Computed values

Crystal; Case; Theory; Length of the newly formed Al-N bond in the product [angstrom]; Length of the newly formed C-Ga bond in the product [angstrom]
clean GaN(0001̄) 2x2, Ga adatom model; "reaction Al(CH3)3(g) → Al(CH3)2* + CH3* (dissociative adsorption; Al(CH3)2 goes to the N rest atom and CH3 to the Ga adatom) at an adatom and the nearest rest atom (bare Ga and bare N), lateral cell area of 1.05 nm²"; r²SCAN+rVV10; 1.83; 1.95